Relaxed structures from a DFT study of these cases:
- Sc in place of one Rh atom 0.5 Å below the Si-terminated MnP-type RhSi(011) surface; axes b < a < c
- Sc in place of one Rh atom 0.8 Å below the Si-terminated MnP-type RhSi(011) surface; axes b < a < c
- Sc in place of one Rh atom 3.3 Å below the Si-terminated MnP-type RhSi(011) surface; axes b < a < c

They can include metastable forms, forms that only their symmetry keeps from distorting, and reference structures, such as a clean host or a free molecule. Many lattices were held, and may come from another functional. Learned potentials proposed many of the starting structures, and made any amorphous part.

A slab (31 Rh, 1 Sc and 32 Si atoms), relaxed in rev-vdW-DF2 with the first 20 atoms held:
64
Lattice="9.0261 0 0 -2.1576 8.7645 0 0 0 23.6" pbc="T T F"
Si 0.008 1.305 5.5
Si 6.682 4.062 5.5
Si 3.442 5.688 5.5
Si 1.09 8.444 5.5
Rh -0.078 3.615 6.226
Rh 4.418 3.594 6.226
Rh -1.174 7.976 6.226
Rh 3.356 7.998 6.226
Rh 2.271 1.739 6.491
Rh 6.801 1.761 6.491
Rh 1.209 6.143 6.491
Rh 5.705 6.121 6.491
Si 4.537 1.292 7.217
Si 2.185 4.05 7.217
Si -1.054 5.675 7.217
Si 5.619 8.432 7.217
Si 1.077 0.468 8.293
Si 7.751 3.225 8.293
Si 4.511 4.85 8.293
Si 2.159 7.607 8.293
Rh 5.503 2.732 9.063
Rh 1.015 2.767 9.063
Rh -0.084 7.111 9.058
Rh 4.445 7.152 9.051
Rh 3.348 0.878 9.284
Rh 7.894 0.92 9.28
Rh 2.302 5.296 9.287
Rh 6.786 5.257 9.279
Si 5.625 0.447 10.014
Si 3.27 3.185 10.012
Si 0.034 4.824 10.014
Si 6.707 7.569 9.978
Si -0.185 2.371 11.112
Si 5.6 3.989 11.109
Si 3.226 6.75 11.092
Si 0.012 8.383 11.102
Rh 2.076 1.927 11.848
Rh 6.58 1.899 11.83
Rh 0.974 6.276 11.843
Rh 5.508 6.311 11.794
Rh 8.955 0.065 12.007
Rh 4.41 0.051 12.055
Rh 3.379 4.426 12.064
Rh 7.843 4.436 12.056
Si 1.109 3.972 12.794
Si -1.264 6.75 12.789
Si 4.532 8.363 12.767
Si 4.372 2.368 12.899
Si 4.337 5.852 13.847
Si 0.92 1.391 13.948
Si 6.698 3.106 13.961
Si 1.161 7.529 13.971
Rh 7.694 0.906 14.52
Rh 3.281 1.124 14.588
Rh 2.133 5.277 14.582
Rh 6.611 5.416 14.637
Rh -0.104 3.548 14.765
Rh -1.102 7.906 14.839
Rh 3.365 7.903 14.776
Si -0.102 5.829 15.346
Si 5.503 1.417 15.402
Si 2.096 3.022 15.397
Si 5.626 7.436 15.383
Sc 4.62 3.884 15.676

A slab (31 Rh, 1 Sc and 32 Si atoms), relaxed in rev-vdW-DF2 with the first 20 atoms held:
64
Lattice="9.0261 0 0 -2.1576 8.7645 0 0 0 23.6" pbc="T T F"
Si 0.008 1.305 5.5
Si 6.682 4.062 5.5
Si 3.442 5.688 5.5
Si 1.09 8.444 5.5
Rh -0.078 3.615 6.226
Rh 4.418 3.594 6.226
Rh -1.174 7.976 6.226
Rh 3.356 7.998 6.226
Rh 2.271 1.739 6.491
Rh 6.801 1.761 6.491
Rh 1.209 6.143 6.491
Rh 5.705 6.121 6.491
Si 4.537 1.292 7.217
Si 2.185 4.05 7.217
Si -1.054 5.675 7.217
Si 5.619 8.432 7.217
Si 1.077 0.468 8.293
Si 7.751 3.225 8.293
Si 4.511 4.85 8.293
Si 2.159 7.607 8.293
Rh -0.094 7.118 9.037
Rh 5.503 2.733 9.067
Rh 1.014 2.768 9.059
Rh 4.452 7.148 9.059
Rh 3.35 0.878 9.273
Rh 7.898 0.92 9.289
Rh 2.3 5.298 9.285
Rh 6.784 5.257 9.273
Si 5.629 0.446 10.003
Si 3.264 3.192 10.008
Si 0.033 4.831 10.003
Si 6.713 7.572 9.99
Si -0.193 2.387 11.114
Si 5.598 3.999 11.109
Si 3.226 6.746 11.1
Si 0.008 8.38 11.098
Rh 2.076 1.931 11.809
Rh 6.565 1.915 11.843
Rh 0.967 6.287 11.826
Rh 5.513 6.313 11.776
Rh 4.432 0.031 12.027
Rh 8.961 0.081 12.02
Rh 7.858 4.434 12.049
Rh 3.332 4.478 12.085
Si 4.323 2.346 12.775
Si 1.108 4.028 12.828
Si -1.254 6.734 12.797
Si 4.548 8.366 12.761
Si 0.918 1.484 13.941
Si 4.379 5.817 13.872
Si 6.785 3.172 13.974
Si 1.157 7.43 13.988
Rh 3.263 1.024 14.524
Rh 7.666 0.985 14.523
Rh 6.685 5.455 14.576
Rh 0.052 3.631 14.846
Rh 4.41 3.594 14.79
Rh 3.382 7.902 14.808
Rh -1.15 7.997 14.769
Si 5.468 1.5 15.315
Si 5.643 7.475 15.349
Si 2.229 2.921 15.495
Si -0.21 5.92 15.506
Sc 2.408 5.593 15.739

A slab (31 Rh, 1 Sc and 32 Si atoms), relaxed in rev-vdW-DF2 with the first 20 atoms held:
64
Lattice="9.0261 0 0 -2.1576 8.7645 0 0 0 23.6" pbc="T T F"
Si 0.008 1.305 5.5
Si 6.682 4.062 5.5
Si 3.442 5.688 5.5
Si 1.09 8.444 5.5
Rh -0.078 3.615 6.226
Rh 4.418 3.594 6.226
Rh -1.174 7.976 6.226
Rh 3.356 7.998 6.226
Rh 2.271 1.739 6.491
Rh 6.801 1.761 6.491
Rh 1.209 6.143 6.491
Rh 5.705 6.121 6.491
Si 4.537 1.292 7.217
Si 2.185 4.05 7.217
Si -1.054 5.675 7.217
Si 5.619 8.432 7.217
Si 1.077 0.468 8.293
Si 7.751 3.225 8.293
Si 4.511 4.85 8.293
Si 2.159 7.607 8.293
Rh -0.089 7.101 9.007
Rh 5.507 2.728 9.076
Rh 1.021 2.763 9.051
Rh 4.446 7.147 9.074
Rh 3.367 0.875 9.293
Rh 7.881 0.925 9.3
Rh 2.31 5.301 9.261
Rh 6.792 5.254 9.289
Si 3.288 3.2 9.992
Si 0.052 4.816 9.995
Si 6.688 7.576 10.009
Si 5.609 0.443 10.13
Si -0.058 8.371 10.974
Si -0.215 2.354 11.106
Si 5.61 4.008 11.106
Si 3.263 6.814 11.142
Rh 2.143 1.932 11.764
Rh 0.993 6.264 11.77
Rh 6.51 1.88 11.904
Rh 5.587 6.302 11.853
Rh 7.873 4.398 12.03
Rh 3.349 4.513 12.022
Rh -0.006 0.096 12.06
Si 1.139 4.011 12.764
Si -1.14 6.758 12.775
Si 4.62 8.367 12.771
Sc 1.856 8.622 12.842
Si 4.319 2.527 12.889
Si 4.388 5.857 13.946
Si 1.125 1.471 13.961
Si 6.818 3.18 13.975
Rh 7.789 0.99 14.53
Rh 6.723 5.506 14.52
Rh 2.135 5.471 14.569
Rh 0.057 3.545 14.769
Rh -0.961 8.007 14.818
Rh 4.561 3.622 14.94
Rh 3.53 7.955 14.966
Rh 3.339 1.12 15.114
Si -0.139 5.793 15.261
Si 5.828 7.528 15.337
Si 5.658 1.551 15.419
Si 2.28 3.245 15.463
Si 1.308 7.584 15.58

A slab (31 Rh, 1 Sc and 32 Si atoms), relaxed in rev-vdW-DF2 with the first 20 atoms held:
64
Lattice="9.0261 0 0 -2.1576 8.7645 0 0 0 23.6" pbc="T T F"
Si 0.008 1.305 5.5
Si 6.682 4.062 5.5
Si 3.442 5.688 5.5
Si 1.09 8.444 5.5
Rh -0.078 3.615 6.226
Rh 4.418 3.594 6.226
Rh -1.174 7.976 6.226
Rh 3.356 7.998 6.226
Rh 2.271 1.739 6.491
Rh 6.801 1.761 6.491
Rh 1.209 6.143 6.491
Rh 5.705 6.121 6.491
Si 4.537 1.292 7.217
Si 2.185 4.05 7.217
Si -1.054 5.675 7.217
Si 5.619 8.432 7.217
Si 1.077 0.468 8.293
Si 7.751 3.225 8.293
Si 4.511 4.85 8.293
Si 2.159 7.607 8.293
Rh -0.101 7.105 9.012
Rh 4.471 7.14 8.997
Rh 5.501 2.725 9.097
Rh 1.025 2.772 9.074
Rh 3.361 0.859 9.324
Rh 7.905 0.939 9.286
Rh 2.3 5.317 9.274
Rh 6.786 5.252 9.283
Si 5.689 0.421 10.029
Si 3.271 3.189 10.015
Si 0.054 4.845 10.04
Si 6.664 7.559 10
Si -0.143 8.367 10.998
Si -0.231 2.397 11.122
Si 5.609 4.022 11.112
Si 3.282 6.83 11.093
Rh 2.118 1.958 11.838
Rh 6.497 1.942 11.93
Rh 5.578 6.282 11.865
Rh 0.969 6.404 11.874
Rh 8.963 0.126 12.026
Rh 3.282 4.564 11.989
Rh 7.887 4.447 12.069
Sc 4.243 0.205 12.265
Si 4.622 8.327 12.739
Si 1.092 4.027 12.867
Si -1.232 6.764 12.852
Si 4.323 2.71 12.977
Si 0.984 1.409 13.986
Si 6.829 3.133 14.045
Si 4.393 5.696 13.995
Si 1.144 7.37 14.179
Rh 7.725 0.905 14.539
Rh 3.312 1.013 14.653
Rh 2.158 5.264 14.695
Rh 6.737 5.416 14.658
Rh 3.408 7.863 14.756
Rh 0.024 3.479 14.906
Rh -1.065 7.924 14.907
Rh 4.575 3.521 15.115
Si 5.688 7.427 15.306
Si 5.561 1.388 15.363
Si 2.28 3.026 15.461
Si -0.109 5.761 15.496
